We ran scalar-relativistic MP2 on an isolated pair of neutral Kr and Pb atoms (lowest electronic state found, spin-unrestricted) (remark: unlike r2SCAN's) and found that its net number of unpaired spins (0.6 Å apart) is 2.
When a neutral Li atom interacting with a neutral In atom in vacuum (lowest-energy spin-unrestricted solution found) is calculated with scalar-relativistic r2SCAN, the net number of unpaired spins (0.8 Å apart) is 2, the net number of unpaired spins (0.9 Å apart) is 2, the net number of unpaired spins (1 Å apart) is 2, the net number of unpaired spins (1.1 Å apart) is 2, the net number of unpaired spins (1.2 Å apart) is 2 and the net number of unpaired spins (1.3 Å apart) is 2.